First-principles data

1. substitutional B on the Si site near the Si(001) surface covered with Si4O5N2, 1.1 Å into the Si from interface 1: HISS (remark: one site in one model; a metastable level in HSE06; the same calculation in HSE06 missed its lab check) thermodynamic transition level ε(+1/0) relative to the Si valence band maximum 0.96 eV, thermodynamic transition level ε(0/-1) relative to the Si valence band maximum 0.79 eV
2. Si-site vacancy near SiO2 on Si(001), model #3, 4.9 Å into the Si from interface 1, at a site bonded to 4 Si: DFT (r2SCAN) (remark: one site in one model; a metastable level in HSE06; a nearby site is lower; a lower state of another sort isn't counted; a broken-symmetry spin state; the same calculation in HSE06 missed its lab check) thermodynamic transition level ε(0/-2) relative to the Si valence band maximum 0.52 eV
3. Si vacancy with added 2 H near the interface of HfSiO4 on Si(001), 3.1 Å into the Si from interface 1, the upper (001) face of Si against HfSiO4: DFT (r2SCAN) (remark: one site in one model; one charge is only metastable; includes a wider rearrangement of the stack; the same calculation in HSE06 missed its lab check) thermodynamic transition level ε(+2/0) relative to the Si valence band maximum -0.31 eV, thermodynamic transition level ε(+1/0) relative to the Si valence band maximum -0.40 eV, thermodynamic transition level ε(0/-1) relative to the Si valence band maximum 0.97 eV
4. Hf on Si's site near the interface of HfO2 on Si(001), 0.4 Å into the amorphous HfO2 from interface 2, the lower (001) face of Si against HfO2, at a site bonded to 2 O + 2 Si: TASK (remark: one site in one model; one charge is only metastable; includes a wider rearrangement of the stack; not converged with the cell's size; the same calculation in HSE06 missed its lab check) thermodynamic transition level ε(+2/+1) relative to the Si valence band maximum -0.23 eV